compound & symmetry & theory & remark & mixing energy relative to IrCu and IrPd in the I41/amd structure [meV per atom] \\
\hline
Ir$_2$CuPd & F222 & r2SCAN meta-GGA & doubtful & -32.75 \\